Calculated properties

Formula & Symmetry & Case & Functional & Remark & Formation energy [eV] \\
\hline
NiRh$_{2}$YSi$_{2}$ & No. 74 & neutral vacancy on the Y sublattice, pure-element reservoirs, 36-atom supercell & HSE06 hybrid DFT & doubtful: it includes the strain energy of another functional's geometry & 3.91 \\